Computed values

[r²SCAN+U] CaCrF6 in R-3, element: Li: average Li intercalation voltage = 5.08 V, Li intercalation capacity = 126 mAh/g
[r²SCAN+U] MgO4V2 in I41/a, tetragonal, element: Li: average Li intercalation voltage = 1.52 V
[r²SCAN+U] NiO4V in C2/c, monoclinic, element: Li: average Li intercalation voltage = 4.63 V, Li intercalation capacity = 148 mAh/g
[r²SCAN+U] cobalt(III) fluoride (CoF3) in C2/c, monoclinic, element: Li: average Li intercalation voltage = 4.85 V, Li intercalation capacity = 112 mAh/g
[r²SCAN+U] F8GeMn in Imm2, orthorhombic, element: Li: average Li intercalation voltage = 5.85 V, Li intercalation capacity = 94 mAh/g
[r²SCAN+U] MnFeNbO6 in Pna21, element: Li: average Li intercalation voltage = 3.64 V, Li intercalation capacity = 87 mAh/g
[r²SCAN+U] AgF6V in R-3, rhombohedral, element: Li: average Li intercalation voltage = 4.36 V, Li intercalation capacity = 96 mAh/g
[r2SCAN] Cr5MnO16 in P21/c, monoclinic, element: Li: average Li intercalation voltage = 4.30 V, Li intercalation capacity = 92 mAh/g
[r²SCAN+U] F6MnNi in R-3, rhombohedral, element: Li: average Li intercalation voltage = 4.42 V, Li intercalation capacity = 114 mAh/g
[r²SCAN+U] CaMoO3 in P-1, triclinic, element: Li: average Li intercalation voltage = 1.71 V
[r²SCAN+U] Cr4Fe3Nb3O20 in Cmmm, orthorhombic, element: Li: average Li intercalation voltage = 3.11 V, Li intercalation capacity = 107 mAh/g
[r2SCAN] Gd2LiMoO6 in P-1, triclinic, element: Li: average Li intercalation voltage = 1.09 V
[r²SCAN+U] Cr2O6Y in P-31m, trigonal, element: Li: average Li intercalation voltage = 3.24 V, Li intercalation capacity = 91 mAh/g
[r2SCAN] CrAs2O7 in P-1, element: Li: average Li intercalation voltage = 4.33 V, Li intercalation capacity = 42 mAh/g
[r2SCAN] CuF6In in Pnn2, orthorhombic, element: Li: average Li intercalation voltage = 5.39 V, Li intercalation capacity = 90 mAh/g
[r²SCAN+U] MnO2 in C2/m, element: Li: average Li intercalation voltage = 3.38 V, Li intercalation capacity = 120 mAh/g
[r2SCAN] MgFeF6 in P42nm, element: Li: average Li intercalation voltage = 6.19 V, Li intercalation capacity = 133 mAh/g
[r²SCAN+U] CoGeF8 in P-1, element: Li: average Li intercalation voltage = 6.90 V, Li intercalation capacity = 92 mAh/g
[r2SCAN] SrNb2O6 in Amm2, element: Li: average Li intercalation voltage = 1.56 V
[r²SCAN+U] MnF4 in I41md, element: Li: average Li intercalation voltage = 5.54 V, Li intercalation capacity = 100 mAh/g
[r²SCAN+U] NiAlF6 in R-3, element: Li: average Li intercalation voltage = 6.05 V, Li intercalation capacity = 130 mAh/g
[r²SCAN+U] CaNiO6Te in P312, trigonal, element: Li: average Li intercalation voltage = 3.54 V, Li intercalation capacity = 81 mAh/g